- NO adsorbate on NbSi2(10-12), Si-terminated: detailed balance with unit sticking on rev-vdW-DF2 (remark: this method missed its lab check on binding energies; the surface itself rearranges; some starts fell apart, so it may be short-lived) common logarithm of the desorption rate coefficient k_des in s⁻¹ at 200 °C -12.9, common logarithm of the desorption rate coefficient k_des in s⁻¹ at 300 °C -7.7, common logarithm of the desorption rate coefficient k_des in s⁻¹ at 400 °C -4.0
- SiH3I adsorbed on Ru/Si-terminated CsCl-type RuSi(110): detailed balance with unit sticking on rev-vdW-DF2 (remark: this method missed its lab check on binding energies; a pose with a barely broken bond is lower; some starts fell apart, so it may be short-lived) common logarithm of the desorption rate coefficient k_des in s⁻¹ at 200 °C -1.8, common logarithm of the desorption rate coefficient k_des in s⁻¹ at 300 °C 1.4, common logarithm of the desorption rate coefficient k_des in s⁻¹ at 400 °C 3.6
- SiH2I2(ads) on Mo(111): detailed balance with unit sticking on r2SCAN+rVV10//rev-vdW-DF2 (remark: the same calculation in rev-vdW-DF2 missed its lab check on binding energies; some starts fell apart, so it may be short-lived) common logarithm of the desorption rate coefficient k_des in s⁻¹ at 200 °C 1.9, common logarithm of the desorption rate coefficient k_des in s⁻¹ at 300 °C 4.4, common logarithm of the desorption rate coefficient k_des in s⁻¹ at 400 °C 6.0
- SiH3F adsorbate on NiSi2(111), Si-terminated: detailed balance with unit sticking on optB88-vdW//rev-vdW-DF2 (remark: the same calculation in rev-vdW-DF2 missed its lab check on binding energies) common logarithm of the desorption rate coefficient k_des in s⁻¹ at 200 °C 12.2, common logarithm of the desorption rate coefficient k_des in s⁻¹ at 300 °C 12.5, common logarithm of the desorption rate coefficient k_des in s⁻¹ at 400 °C 12.8